First-principles data

| crystal | symmetry | method | hole mass (harmonic mean over directions) [m_e] |
|---|---|---|---|
| GaBrI2 | P-1, No. 2 | DFT-LDA | 0.859 |